Calculated properties

[LAK on r²SCAN geometries] low-density amorphous InGaZnO4 (5.24 g/cm³), 96 O atoms, defect-free, melt-quenched sample 4 (remark: such values missed their lab check; a learned potential made the glass): mean abs(C_Q) of O-17 over all sites = 3.92 MHz, mean abs(C_Q) of ¹⁷O (69 sites, O–metal CN = 3) = 4.56 MHz, mean abs(C_Q) of ¹⁷O (27 sites, O–metal CN = 4) = 2.27 MHz
[HSE06 on r²SCAN geometries] amorphous In-Ga-Zn oxide (In:Ga:Zn = 3:1:2), 96 O atoms, defect-free, quenched sample 2 (remark: such values missed their lab check; a learned potential made the glass): mean abs(C_Q) of O-17 over all sites = 3.36 MHz, mean abs(C_Q) of ¹⁷O (32 sites, O–metal CN = 3) = 4.75 MHz, mean abs(C_Q) of ¹⁷O (64 sites, O–metal CN = 4) = 2.66 MHz
[LAK on r²SCAN geometries] amorphous In-Ga-Zn-O (In:Ga:Zn = 1:2:1), 99 O atoms, defect-free, melt-quenched sample 4 (remark: such values missed their lab check; a learned potential made the glass): mean abs(C_Q) of O-17 over all sites = 4.07 MHz, mean abs(C_Q) of ¹⁷O (65 sites, O–metal CN = 3) = 4.83 MHz, mean abs(C_Q) of ¹⁷O (33 sites, O–metal CN = 4) = 2.51 MHz
[r²SCAN with semicore states] amorphous In-Ga oxide (In:Ga = 1:2), 108 O atoms, defect-free, quenched sample 1 (remark: such values missed their lab check; a learned potential made the glass): mean abs(C_Q) of O-17 over all sites = 4.33 MHz, mean abs(C_Q) of ¹⁷O (76 sites, O–metal CN = 3) = 5.08 MHz, mean abs(C_Q) of ¹⁷O (32 sites, O–metal CN = 4) = 2.55 MHz